{"compound": "Mo3Ti", "space_group": "P21/m, No. 11", "system": "(010) facet, 4.4 Å film", "method": "DFT (r2SCAN)", "mean NN distance [Å]": 2.515, "slab thickness between the outermost nuclei [Å]": 2.121, "minimum distance between any two atoms [Å]": 2.478}
{"compound": "Cd2Rb2OSe2", "space_group": "C2/m, No. 12", "system": "(010) facet, 8.5 Å film", "method": "DFT (PBEsol)", "VBM depth below vacuum [eV]": 4.49}